Simulation summary

formula  symmetry  system  functional  Seebeck coefficient with 10²⁰ holes per cm³ at 900 K from the bands alone [μV/K]  conductivity mass with 10²⁰ holes per cm³ at 900 K [mₑ]  complexity factor with 10²⁰ holes per cm³ at 900 K  peak power factor with holes at 900 K for 10 fs [μW/(cm K²)]  peak power factor with holes at 900 K for 10 fs along the best axis [μW/(cm K²)]  ratio of the best axis's peak power factor with holes at 900 K to the worst axis's at that doping
orthorhombic BiGeTe3  Cmc21  temperature: 900, bands: hse06, doping: 20  Boltzmann transport at a constant relaxation time (r2SCAN's bands fitted to HSE06's, with spin-orbit coupling)  187  0.70  0.9  15.8  20.2  2.5